First-principles data

crystal & symmetry & theory & hole conductivity effective mass (directional harmonic mean) [m0] & shear modulus (VRH average) [GPa] & Hill-averaged Young's modulus [GPa] & Γ-point frequency of the computational cell's topmost phonon branch [cm^-1] & formation energy referenced to the Cmm2 phases of YAgSSe and YAgTeSe [meV atom⁻¹] & Poisson's ratio (Hill) \\
\hline
Ag2Y2TeSSe2 & Cm & PBEsol & 0.365 & 27.23 & 70.72 & 270.9 & 4.352 & 0.298 \\